DFT results

Within r²SCAN, monoclinic Bi2 In3 P2 Tl1 (C2) is found to have a computed band gap of 0.00 eV.

PdSi (Cmcm) was studied in WC, where its density of states within about 0.2 eV of the Fermi level equals 0.311 states/eV per atom and its mean Fermi velocity equals 5.464 10⁵ m/s.